Q: What does rev-vdW-DF2 on r2SCAN+rVV10 geometries give for one HCl molecule in a-SiO2 (deepest energy well in a single cell, centered 3.03 Å from the closest atom of the undisturbed matrix, with a closest contact of 1.90 Å between H and O) (remark: not checked against measurements; a learned potential made the glass)?
A: The E_sol (vs. free gas, < 0 if bound) is -0.37 eV.